DFT results

Crystal & Symmetry & System & Method & Result \\
\hline
Sn3PdBa & I4mm, No. 107 & (100) surface, film thickness 9.8 Å & DFT-r2SCAN & average nearest-neighbour interatomic distance 2.863 Å; z_max − z_min of the slab's atomic positions 7.628 Å; minimum interatomic distance 2.580 Å \\
MnPbBr4 & P2/m, No. 10 & freestanding sheet, 3-layer & DFT (LDA) & EA 4.26 eV \\
IrZrSi & - & (100) surface slab, ~13 Å thick, outermost Si replaced by Ge & DFT-HSE06 & work function Φ 4.75 eV \\
BaCaCu2Si2 & P-3m1 & (11-20) surface, 4.1 Å film & AM05 & N(E) within ~0.2 eV of EF 1.264 states/eV per atom \\
TaAs2 & C2/m & (010) surface, 5.1 Å film & DFT-r2SCAN & average nearest-neighbour interatomic distance 2.572 Å; z_max − z_min of the slab's atomic positions 3.766 Å; minimum interatomic distance 2.438 Å \\
AgAuTiMg & F-43m, No. 216 & (110) surface, film thickness 6.8 Å & DFT-HSE06 & calculated band gap 0.00 eV \\
Ni5Co5Fe2 & C2/m, No. 12 & neutral Ni-on-Co antisite defect (NiCo) (next to 5 Co, 2 Fe and 5 Ni), calculated in a cell of 36 atoms & DFT-r2SCAN & N(E) within ~0.4 eV of EF 0.782 states/eV per atom; spin polarization near the Fermi level -65.24 %; total spin magnetic moment of the cell 54.09 Bohr magnetons; largest local magnetic moment (spin contribution) 3.058 Bohr magnetons \\
Al2Co3Ni & P4/mmm, No. 123 & - & optB86b-vdW & total magnetic moment per atom 0.36 μB/atom \\